First-principles data

We ran r²SCAN on MnCo2Ga3 in P4/mmm and found that its E_f is -0.19 eV per atom.
When monoclinic TiZrHfSe6 in Cm is calculated with rev-vdW-DF2 (remark: doubtful: it includes the strain energy of another functional's geometry), the E_f is -1.29 eV per atom.
We ran RPA@r²SCAN on cubic BSe in Fm-3m and found that its E_f is 0.90 eV per atom.
We ran r²SCAN on tetragonal W3Si4 in I4/mmm and found that its E_f is -0.27 eV per atom.
We ran r²SCAN+D4 on rhombohedral ordered In0.2Al0.8P in R3m (remark: doubtful: it includes the strain energy of another functional's geometry) and found that its E_f is -0.64 eV per atom.
When monoclinic Ag2Y2SeS3 in Cm is calculated with GGA-PBEsol, the E_f is -1.33 eV per atom.
When VB2 in R-3m is calculated with GGA-PBEsol, the E_f is -0.68 eV per atom. Experimentally, VB2 (P6/mmm) has a formation enthalpy of -203.76 kJ/mol (298 K).
We ran optB88-vdW on trigonal MoSi2C3 in P3m1 and found that its E_f is 0.06 eV per atom.